{"formula": "Pb7 Se6 Te1", "sg": "R-3m", "case": "neutral selenium-site vacancy (site 2 of 3), 42-atom host supercell", "xc": "DFT-HSE06", "avg. 1NN radial relaxation around the defect (+ outward, − inward) [Å]": -0.092, "largest displacement of a host atom [Å]": 0.234}
{"formula": "K2 Li2 Se1 Te1", "sg": "P4mm", "case": "neutral antisite tellurium on the selenium sublattice, 48-atom host supercell", "xc": "DFT-HSE06", "avg. 1NN radial relaxation around the defect (+ outward, − inward) [Å]": 0.124, "largest displacement of a host atom [Å]": 0.129}
{"formula": "As2 Ge2 Hf1 Zr1", "sg": "P4mm", "case": "neutral arsenic-site vacancy (5-fold site), 24-atom host supercell", "xc": "DFT-r2SCAN", "avg. 1NN radial relaxation around the defect (+ outward, − inward) [Å]": 0.063, "largest displacement of a host atom [Å]": 0.084}
{"formula": "ordered WSe0.5Te1.5", "sg": "P-6m2", "case": "neutral antisite selenium on the tellurium sublattice (site 2 of 3), 48-atom host supercell", "xc": "r2SCAN+rVV10", "avg. 1NN radial relaxation around the defect (+ outward, − inward) [Å]": -0.051, "largest displacement of a host atom [Å]": 0.051}